Simulation summary

[r2SCAN+rVV10] CuGeSe₃ in C2/m: Cu 3d electron count per atom (filled states) = 9.6, barycentre of the filled part of the Cu 3d band referenced to the Fermi energy = -2.74 eV, Ge 4s electron count per atom (filled states) = 1.3, barycentre of the filled part of the Ge 4s band referenced to the Fermi energy = -9.95 eV, Ge 4p electron count per atom (filled states) = 2.3, Se 4p electron count per atom (filled states) = 4.4
[DFT (r2SCAN)] KS₂O₃ in Cc: mass density = 2.28 g/cm3; vs experiment: density = 2.296 g/cm³
[r2SCAN+U+rVV10] LiFe3Cl8 in C2/m: average volume of lithium atoms by Bader partitioning = 3.5 Å3, average volume of iron atoms by Bader partitioning = 10.2 Å3, average volume of chlorine atoms by Bader partitioning = 27.6 Å3
[r2SCAN+rVV10] ZrCl₃ in C2/m: energy above the ground-state hull = 4 meV atom⁻¹, E_coh = 4.59 eV/atom, mass density = 3.23 g/cm3; vs experiment: ZrCl3 (phase not stated): density = 3.05 g/cm³